Simulation summary

interstitial H near the interface of Al2O3 on cation-terminated In0.5Ga0.5As(001), 0.6 Å into the amorphous Al2O3 from interface 1, the upper cation-terminated (001) face of In0.5Ga0.5As against Al2O3, bonded to 1 O at charge +1, bonded to 1 O at charge -1 | HISS (remark: one site in one model; shallow levels aren't counted) | stable charge across the gap of In0.5Ga0.5As 1 e